Calculated properties

BeHg2Te3 (#36), pair: Be Hg by PET-MAD, in a cluster expansion on structures that the potential relaxed and DFT didn't => order–disorder transition temperature from an MLIP-based cluster expansion 950 K, temperature of complete disorder from a cluster expansion fitted to a machine-learned potential 970 K, anti-site defect concentration at T = 1000 K (MLIP-trained CE) 66.5 %, cluster-expansion ordering energy based on a machine-learned interatomic potential 31 meV atom⁻¹
CuGa2Rh (#67), pair: Cu Ga by PET-MAD, in a cluster expansion on structures that the potential relaxed and DFT didn't => order–disorder transition temperature from an MLIP-based cluster expansion 2380 K, anti-site defect concentration at T = 1000 K (MLIP-trained CE) 1.9 %, cluster-expansion ordering energy based on a machine-learned interatomic potential 94 meV atom⁻¹
Ga2GeTe (#122), pair: Ge Te by PET-MAD, in a cluster expansion on structures that the potential relaxed and DFT didn't => order–disorder transition temperature from an MLIP-based cluster expansion 930 K, temperature of complete disorder from a cluster expansion fitted to a machine-learned potential 940 K, anti-site defect concentration at T = 1000 K (MLIP-trained CE) 50 %, cluster-expansion ordering energy based on a machine-learned interatomic potential 59 meV atom⁻¹